First-principles data

Compound & Symmetry & Case & Method & Enthalpy with the P63/mmc phase taken as zero [meV/atom] \\
\hline
hcp Mn & P63/mmc & at 10 GPa, started as hcp & CHGNet 0.3.0 (machine-learned potential) & -3.83 \\